First-principles data

According to DFT-r2SCAN, Gd(HF)(BF4)2F (space group No. 11) (remark: has imaginary modes; without LO-TO splitting) has a highest optical phonon frequency at Γ of 3275 cm^-1. At the DFT-r2SCAN level, Tb(HCO2)3 (space group No. 160) (remark: without LO-TO splitting) shows a highest optical phonon frequency at Γ of 3065 cm^-1. According to DFT-r2SCAN, In2(CN2)3 (space group No. 167) (remark: without LO-TO splitting) has a highest optical phonon frequency at Γ of 2257 cm^-1. According to DFT-r2SCAN, CsZr2(AsO4)3 (space group R-3c) (remark: without LO-TO splitting) has a highest optical phonon frequency at Γ of 1005 cm^-1. According to DFT-r2SCAN, AgBiIn4S8 (space group No. 160) (remark: without LO-TO splitting) has a highest optical phonon frequency at Γ of 342 cm^-1. According to DFT-r2SCAN, Ag2CrO4 (space group No. 227) (remark: without LO-TO splitting) has a highest optical phonon frequency at Γ of 838 cm^-1. According to DFT-r2SCAN, BaSnF6 (space group Fm-3m) (remark: has imaginary modes; without LO-TO splitting) has a highest optical phonon frequency at Γ of 601 cm^-1. At the r²SCAN+U+rVV10 level, CoO2 (space group C2/m) (remark: without LO-TO splitting) shows a highest optical phonon frequency at Γ of 615 cm^-1. At the r²SCAN+rVV10 level, K2NaInP2 (space group No. 72) (remark: without LO-TO splitting) shows a highest optical phonon frequency at Γ of 273 cm^-1. At the DFT-r2SCAN level, BaGaF6 (space group No. 166) (remark: has imaginary modes; without LO-TO splitting) shows a highest optical phonon frequency at Γ of 533 cm^-1. According to DFT-r2SCAN, LiYbO2 (space group No. 141) (remark: without LO-TO splitting) has a highest optical phonon frequency at Γ of 515 cm^-1. At the r²SCAN+U level, BaSr2Mn2Si4O14 (space group No. 5) (remark: without LO-TO splitting) shows a highest optical phonon frequency at Γ of 1032 cm^-1. At the DFT-r2SCAN level, K2BeF4 (space group No. 62) (remark: without LO-TO splitting) shows a highest optical phonon frequency at Γ of 877 cm^-1. At the DFT-r2SCAN level, AgTaO3 (space group R-3) (remark: without LO-TO splitting) shows a highest optical phonon frequency at Γ of 774 cm^-1. According to r²SCAN+U+rVV10, Sr3Fe2O5Br2 (space group No. 139) (remark: without LO-TO splitting) has a highest optical phonon frequency at Γ of 779 cm^-1. According to r²SCAN+rVV10, Ga5P3Te3 (space group Pmm2) (remark: without LO-TO splitting) has a highest optical phonon frequency at Γ of 378 cm^-1.